Simulation summary

Task: estimate the HISS result for substitutional zinc (Zn_Al) near the interface in an amorphous Al2O3-on-In3GaZn2O8 stack, both layers amorphous (0.3 Å into the amorphous Al2O3 from interface 1, at a site bonded to 4 O) (remark: one site in one model; the glass itself may hold the carrier; involves a charge at which the stack's own anions bond to each other; the same calculation in HSE06 missed its lab check).
Answer: (+1/0) charge transition level above the a-In3GaZn2O8 VBM 0.86 eV

Q: What does r²SCAN give for polar orthorhombic (Pca21) Hf0.5Zr0.5O2 with Lu on 6.25% of the cation sites and compensating vacancies on 1.56% of the O sites ((001) film at 0% biaxial strain, one quasi-random Hf15Zr15Lu2O63 cell, uniform polarization reversal with oxygen crossing the cation planes, through Pbcm) (remark: not checked against measurements)?
A: The ferroelectric switching energy barrier is 165.7 meV per formula unit, the ΔE(reversed − initial), same dopant site occupancy is 3.1 meV per formula unit and the spontaneous polarization Ps (half the switched charge along c) is 67.7 μC/cm2.

Task: estimate the r²SCAN result for a Ga atom (bonded to 5 O; 3.95 Å from the defect) at an O vacancy with one H 2.2 Å away (charge -1; as H on metal; the missing O was bonded to 2 Ga and 1 Zn; the metals nearest to the vacant site are Ga at 1.6 Å, Ga at 1.7 Å, Zn at 2.4 Å, Ga at 3.0 Å and Ga at 3.1 Å) in amorphous oxide of Ga and Zn in the atomic ratio 5:1 (remark: such values missed their lab check; a learned potential made the glass; metals trap two of the electrons).
Answer: gallium-71 quadrupolar coupling C_Q -20.7 MHz and quadrupolar asymmetry 0.64

Task: estimate the r²SCAN result for an O atom (bonded to 1 In and 2 Ga; 2.75 Å from the defect) at an O vacancy with one H 2.8 Å away (charge -1; as H on metal; the missing O was bonded to 3 Ga; the metals nearest to the vacant site are Ga at 1.5 Å, Ga at 1.7 Å, Ga at 2.2 Å, Ga at 3.2 Å and Ga at 3.3 Å) in amorphous oxide of In and Ga in the atomic ratio 1:5 (remark: such values missed their lab check; a learned potential made the glass; metals trap two of the electrons, and in HSE06 such forms are almost never as stable as charge +1).
Answer: C_Q (e²qQ/h) of ¹⁷O -4.23 MHz and quadrupolar asymmetry 0.86